Compound & Symmetry & Functional & Cell volume per atom [Å^3/atom] \\
\hline
Fe$_2$Ni$_3$Pt$_3$ & Cm & hybrid DFT (HSE06) & 13.4 \\
CN$_2$NbZr$_3$ & Imm2 & DFT (PBEsol) & 13.3 \\